{"compound": "titanium chromium phosphide TiCrP8", "space_group": "C2, no. 5", "method": "PBEsol", "DOS within ~0.2 eV of EF [states/eV per atom]": 0.438, "spin polarization P close to the Fermi level [%]": -9.11, "largest local magnetic moment (spin contribution) [μB]": 0.302}
{"compound": "ordered Mo1.5W1.5Si", "space_group": "R32, no. 155", "system": "+2% (0001) biaxial strain, out-of-plane dimension fixed", "method": "HSEsol+SOC", "DOS within ~0.2 eV of EF [states/eV per atom]": 0.346, "strain energy per atom [meV/atom]": 23.63, "average in-plane stress (σxx + σyy)/2 (tensile > 0) [GPa]": 12.58}
{"compound": "Au1 Cu2 In2 Ni1 Zr2", "space_group": "P-4m2, no. 115", "method": "r2SCAN", "DOS within ~0.2 eV of EF [states/eV per atom]": 0.222, "modulus of rigidity (Hill average) [GPa]": 50.51, "Hill-averaged Young's modulus [GPa]": 135.1, "elastic stiffness constant C11 [GPa]": 220.1, "elastic stiffness constant C12 [GPa]": 71.57, "elastic stiffness constant C13 [GPa]": 122.5}
{"compound": "AgCu2Cl4", "space_group": "P-42m", "system": "at 2 GPa", "method": "PBEsol", "remark": "doubtful: the average over energy may be far from the value at the Fermi level itself, and can even change the other way", "DOS within ~0.2 eV of EF [states/eV per atom]": 0.978}
{"compound": "DySH", "space_group": "P-6m2", "method": "PBEsol", "DOS within ~0.2 eV of EF [states/eV per atom]": 2.145, "mean Fermi speed [10⁵ m/s]": 0.293, "spin polarization P close to the Fermi level [%]": -99.14, "largest local magnetic moment (spin contribution) [μB]": 4.836}
{"compound": "Ti6IrBi intermetallic", "space_group": "Pm-3, no. 200", "system": "under an applied pressure of 6 GPa", "method": "LDA", "remark": "doubtful: the average over energy may be far from the value at the Fermi level itself, and can even change the other way", "DOS within ~0.2 eV of EF [states/eV per atom]": 1.146}
{"compound": "MgCo2BiO6", "space_group": "R3", "system": "-3% biaxial strain in the (0001) plane, other dimensions held", "method": "r2SCAN", "DOS within ~0.2 eV of EF [states/eV per atom]": 0.354, "strain energy per atom [meV/atom]": 31.82, "average in-plane stress (σxx + σyy)/2 (tensile > 0) [GPa]": -17.62}
{"compound": "Y3CoZn2 intermetallic", "space_group": "P4/mmm, no. 123", "method": "WC", "remark": "doubtful: the average over energy may be far from the value at the Fermi level itself, and can even change the other way", "DOS within ~0.2 eV of EF [states/eV per atom]": 0.762}
{"compound": "zirconium tantalum molybdenum carbide ZrTa2Mo2C5", "space_group": "C2/m, no. 12", "system": "+3% equibiaxial strain in (100)", "method": "r2SCAN", "DOS within ~0.2 eV of EF [states/eV per atom]": 0.225, "strain energy per atom [meV/atom]": 35.38, "average in-plane stress (σxx + σyy)/2 (tensile > 0) [GPa]": 15.81}
{"compound": "PdAu3Ga6 intermetallic", "space_group": "P3m1, no. 156", "method": "r2SCAN", "DOS within ~0.2 eV of EF [states/eV per atom]": 0.301}
{"compound": "titanium iridium nickel boride Ti2Ir4Ni2B", "space_group": "I4/mmm, no. 139", "method": "BEEF-vdW", "DOS within ~0.2 eV of EF [states/eV per atom]": 0.665}
{"compound": "YNiGeSi", "space_group": "Cmcm", "method": "r2SCAN", "DOS within ~0.2 eV of EF [states/eV per atom]": 0.338}
{"compound": "Al1 Ba3 Ge1 Sn2", "space_group": "Imm2, no. 44", "method": "BEEF-vdW", "DOS within ~0.2 eV of EF [states/eV per atom]": 0.503}
{"compound": "Lu4ZrAg5 intermetallic", "space_group": "P4/mmm, no. 123", "system": "under +5.4% shear between [001] and [110]", "method": "r2SCAN+SOC", "DOS within ~0.2 eV of EF [states/eV per atom]": 0.753}
{"compound": "C3 Ge3 Sn4", "space_group": "R3m, no. 160", "method": "PBEsol", "DOS within ~0.2 eV of EF [states/eV per atom]": 0.316}
{"compound": "FeCo2Ni2", "space_group": "R3m", "system": "-1.5% biaxial strain in the (0001) plane", "method": "r2SCAN", "DOS within ~0.2 eV of EF [states/eV per atom]": 0.932, "spin polarization P close to the Fermi level [%]": -72.45, "largest local magnetic moment (spin contribution) [μB]": 2.689}